* 3C-SiC (F-43m), Zn on Si's site, neutral, 2 unpaired electrons: r²SCAN + T-matrix (remark: not checked against measurements; leaves out scattering by the defect's spin or reorientation; rough, as its spin state depends on the k-points) frequency of the lowest phonon-scattering resonance, sharp or broad, determined from scattering phase shifts 4.1 THz